{"compound": "BaTeSe₂", "space_group": "P4mm", "system": "(001) biaxial strain, ε = +1%", "method": "BEEF-vdW", "energy difference ΔE with respect to the unstrained lattice [meV/atom]": 2.388, "avg. in-plane stress (+ = tension) [GPa]": 1.158}
{"compound": "hexagonal WSi2", "space_group": "P6222", "system": "-1% uniaxial strain along [1-100]", "method": "MACE-MPA-0 (machine-learned potential)", "energy difference ΔE with respect to the unstrained lattice [meV/atom]": 2.088, "σ (uniaxial, tension positive) [GPa]": -5.038}
{"compound": "ordered Sc₃Si₀.₅Ge₀.₅C", "space_group": "Fm3̄m", "system": "(001) biaxial strain, ε = -1.6%", "method": "SevenNet-0 (machine-learned potential)", "energy difference ΔE with respect to the unstrained lattice [meV/atom]": 6.007, "avg. in-plane stress (+ = tension) [GPa]": -3.689}
{"compound": "BeHg3S2Se2", "space_group": "Fmm2", "system": "+1% biaxial strain in the (001) plane", "method": "TM", "energy difference ΔE with respect to the unstrained lattice [meV/atom]": 0.710, "avg. in-plane stress (+ = tension) [GPa]": 0.482}
{"compound": "ScLiC", "space_group": "F4̄3m", "system": "uniaxial [111] strain of +1%", "method": "PBEsol", "energy difference ΔE with respect to the unstrained lattice [meV/atom]": 0.415, "σ (uniaxial, tension positive) [GPa]": 1.226}
{"compound": "SiGe", "space_group": "P21", "system": "-1% uniaxial strain along [100]", "method": "Tersoff (force field)", "energy difference ΔE with respect to the unstrained lattice [meV/atom]": 0.528, "σ (uniaxial, tension positive) [GPa]": -0.851}
{"compound": "Sr₄SbTe₂Cl", "space_group": "I4/mmm", "system": "+2.4% biaxial strain parallel to (100), zero out-of-plane strain", "method": "r²SCAN", "energy difference ΔE with respect to the unstrained lattice [meV/atom]": 9.514, "avg. in-plane stress (+ = tension) [GPa]": 1.622}
{"compound": "Rb₂CsAt₃", "space_group": "P3̄m1", "system": "+1% biaxial strain parallel to (0001), zero out-of-plane strain", "method": "AM05", "energy difference ΔE with respect to the unstrained lattice [meV/atom]": 0.502, "avg. in-plane stress (+ = tension) [GPa]": 0.160}
{"compound": "cubic SnCa₂", "space_group": "Fm3̄m", "system": "uniaxial [001] strain of -1%", "method": "PET-OMat-S+D3(BJ) (machine-learned potential)", "energy difference ΔE with respect to the unstrained lattice [meV/atom]": 0.645, "σ (uniaxial, tension positive) [GPa]": -0.601}
{"compound": "Ge4Si3C", "space_group": "Pm", "system": "-2.4% biaxial strain in the (100) plane", "method": "PET-OMat-S (machine-learned potential)", "energy difference ΔE with respect to the unstrained lattice [meV/atom]": 12.55, "avg. in-plane stress (+ = tension) [GPa]": -4.487}
{"compound": "Sr2OIBr", "space_group": "Ima2", "system": "+1.5% biaxial strain in the (100) plane", "method": "MACE-MPA-0 (machine-learned potential)", "energy difference ΔE with respect to the unstrained lattice [meV/atom]": 2.052, "avg. in-plane stress (+ = tension) [GPa]": 0.674}
{"compound": "SnSe2O6", "space_group": "P21/c", "system": "+1.2% biaxial strain in the (100) plane", "method": "PBEsol", "energy difference ΔE with respect to the unstrained lattice [meV/atom]": 0.631, "avg. in-plane stress (+ = tension) [GPa]": 0.545}
{"compound": "MgSe", "space_group": "R3m", "system": "+1.6% uniaxial strain along [1-100], other dimensions held", "method": "r²SCAN", "energy difference ΔE with respect to the unstrained lattice [meV/atom]": 1.538, "σ (uniaxial, tension positive) [GPa]": 1.204}
{"compound": "PtBa₃O₄", "space_group": "I4/mmm", "system": "(001) biaxial strain, ε = +0.5%", "method": "LDA", "energy difference ΔE with respect to the unstrained lattice [meV/atom]": 0.944, "avg. in-plane stress (+ = tension) [GPa]": 1.725}
{"compound": "Al₂NP", "space_group": "R3m", "system": "(0001) biaxial strain, ε = -1.2%", "method": "r²SCAN+D3(BJ)", "energy difference ΔE with respect to the unstrained lattice [meV/atom]": 3.693, "avg. in-plane stress (+ = tension) [GPa]": -3.315}
{"compound": "Hf2SnS4Se2", "space_group": "P-3m1", "system": "+3.6% shear strain between [0001] and [1-100]", "method": "SCAN+rVV10", "energy difference ΔE with respect to the unstrained lattice [meV/atom]": 0.525, "τ [GPa]": 0.200}
{"compound": "TiNiGe", "space_group": "Pnma", "system": "+1.5% biaxial strain in the (001) plane", "method": "PET-OMat-S+D3(BJ) (machine-learned potential)", "energy difference ΔE with respect to the unstrained lattice [meV/atom]": 4.453, "avg. in-plane stress (+ = tension) [GPa]": 3.542}
{"compound": "scheelite-type ZrSiO₄", "system": "+2.4% biaxial strain parallel to (001), zero out-of-plane strain", "method": "rigid-ion Morse (force field)", "energy difference ΔE with respect to the unstrained lattice [meV/atom]": 24.07, "avg. in-plane stress (+ = tension) [GPa]": 15.17}
{"compound": "Bi₂O₂S", "space_group": "Pnnm", "system": "uniaxial [001] strain of +1%", "method": "PBEsol", "energy difference ΔE with respect to the unstrained lattice [meV/atom]": 0.696, "σ (uniaxial, tension positive) [GPa]": 1.286}
{"compound": "Zn₃Mg₃S₂Te₃Se", "space_group": "Cm", "system": "uniaxial [010] strain of +2%", "method": "r²SCAN", "energy difference ΔE with respect to the unstrained lattice [meV/atom]": 1.914, "σ (uniaxial, tension positive) [GPa]": 1.146}
{"compound": "B3 BeTe", "system": "+1.5% biaxial strain parallel to (111), zero out-of-plane strain", "method": "PET-OMAD-S+D3(BJ) (machine-learned potential)", "energy difference ΔE with respect to the unstrained lattice [meV/atom]": 4.611, "avg. in-plane stress (+ = tension) [GPa]": 2.244}
{"compound": "CsRbCaH4", "space_group": "I4mm", "system": "+4.5% shear strain between [100] and [001]", "method": "PET-OMAD-S (machine-learned potential)", "energy difference ΔE with respect to the unstrained lattice [meV/atom]": 1.164, "τ [GPa]": 0.434}
{"compound": "palmierite-type Nb₂Ba₃O₈", "system": "(0001) biaxial strain, ε = -0.8%", "method": "r²SCAN", "energy difference ΔE with respect to the unstrained lattice [meV/atom]": 0.707, "avg. in-plane stress (+ = tension) [GPa]": -0.823}
{"compound": "BiYNa₂Te₄", "space_group": "P2/m", "system": "+2% biaxial strain parallel to (100), zero out-of-plane strain", "method": "PET-OMAD-S+D3(BJ) (machine-learned potential)", "energy difference ΔE with respect to the unstrained lattice [meV/atom]": 5.176, "avg. in-plane stress (+ = tension) [GPa]": 1.331}
{"compound": "KCdSbCl6", "space_group": "P312", "system": "-2% biaxial strain in the (0001) plane", "method": "r²SCAN", "energy difference ΔE with respect to the unstrained lattice [meV/atom]": 2.572, "avg. in-plane stress (+ = tension) [GPa]": -0.656}
{"compound": "ordered Ga₀.₇₅Al₀.₂₅As₀.₂₅Sb₀.₇₅", "space_group": "Pmm2", "system": "(100) biaxial strain, ε = +2.4%", "method": "SevenNet-0 (machine-learned potential)", "energy difference ΔE with respect to the unstrained lattice [meV/atom]": 7.700, "avg. in-plane stress (+ = tension) [GPa]": 1.786}
{"compound": "AlBN₂", "space_group": "R3m", "system": "uniaxial [0001] strain of +0.8%", "method": "r²SCAN", "energy difference ΔE with respect to the unstrained lattice [meV/atom]": 1.027, "σ (uniaxial, tension positive) [GPa]": 5.312}
{"compound": "tetragonal SrC₂", "space_group": "I4/mmm", "system": "-4.5% biaxial strain parallel to (001), zero out-of-plane strain", "method": "r²SCAN", "energy difference ΔE with respect to the unstrained lattice [meV/atom]": 34.83, "avg. in-plane stress (+ = tension) [GPa]": -7.274}
{"compound": "CaC₂N₂Se₂", "space_group": "C2/c", "system": "uniaxial [010] strain of +3.6%", "method": "PBEsol", "energy difference ΔE with respect to the unstrained lattice [meV/atom]": 2.281, "σ (uniaxial, tension positive) [GPa]": 1.102}
{"compound": "ordered Sn₀.₃Ge₀.₁Si₀.₆", "space_group": "R3m", "system": "sheared by +3.38% between the [0001] and [112̄0] axes", "method": "PBEsol", "energy difference ΔE with respect to the unstrained lattice [meV/atom]": 3.179, "τ [GPa]": 1.244}
{"compound": "SnCdMgS₃", "space_group": "P3m1", "system": "(112̄0) biaxial strain, ε = -0.5%", "method": "PET-OMat-S (machine-learned potential)", "energy difference ΔE with respect to the unstrained lattice [meV/atom]": 0.420, "avg. in-plane stress (+ = tension) [GPa]": -0.598}
{"compound": "Mg₃BN₃", "space_group": "P4/mmm", "system": "[110] axis strained by +2.4%, remaining dimensions unchanged", "method": "MS1", "energy difference ΔE with respect to the unstrained lattice [meV/atom]": 3.109, "σ (uniaxial, tension positive) [GPa]": 4.204}